Calculated properties

We ran transition-state theory on optB88-vdW//r2SCAN+rVV10 on the reaction RuO4 → RuO3* + O* at a full inhibitor layer of isopropanol (bound by iPrOH → C3H7O* + ½ H2; 3.8 per nm²) on bare Ru(0001) surface (lateral cell area 1.57 nm², under 10 Pa of gas) (remark: not checked against measurements; an upper limit; the inhibitors move aside, over an unknown barrier; with estimated vibrations) and found that its log10 of the reaction probability per collision (250 °C) is 0.0.

When the reaction MoO2Br* + H2 → MoHO2* + HBr on non-crystalline SiO2 with 4.1 OH nm⁻², on which O-H* + MoO2Br2 → O-MoO2Br* + HBr has taken place (lateral cell area 1.45 nm², under 10 Pa of gas) is calculated with transition-state theory on HSE06-D3(BJ)//r2SCAN+rVV10 (remark: not checked against measurements; no saddle was found; one patch of a glass that a learned potential made; the reference surface relaxed to a lower form; the slab has a lower form), the log10 of the reaction probability per collision (250 °C) is -12.6.

We ran transition-state theory with Eckart tunneling on ωB97M-V//ωB97X-D3(BJ) on the gas-phase reaction Si(CH3)3(NHSi(CH3)3) + SiH3OH → Si(CH3)3(OSiH3) + Si(CH3)3(NH2) (second reactant: a molecular model of a lone silanol, in its smallest model; surface modeled: silica) (remark: not checked against measurements) and found that its log10 of the reaction probability per collision (100 °C, high-pressure limit) is -17.0, its log10 of the reaction probability per collision (200 °C, high-pressure limit) is -14.8, its log10 of the reaction probability per collision (300 °C, high-pressure limit) is -13.3 and its log10 of the reaction probability per collision (400 °C, high-pressure limit) is -12.3.

We ran transition-state theory on optB88-vdW//r2SCAN+rVV10 on the reaction Ru(EtCp)2 → C14H17Ru* + H* (by C-H scission, on the surface's metal atoms; Ru(EtCp)2 = bis(ethylcyclopentadienyl)ruthenium) at a full inhibitor layer of pivalic acid (bound by tBuCOOH → C5H9O2* + ½ H2; 3.9 per nm²) on bare TiN(100) (1.78 nm² cell, gas at 10 Pa) (remark: not checked against measurements; from a constrained structure, not a true saddle; the reference layer relaxed to a lower form; with estimated vibrations) and found that its log10 of the reaction probability per collision (250 °C) is -27.6.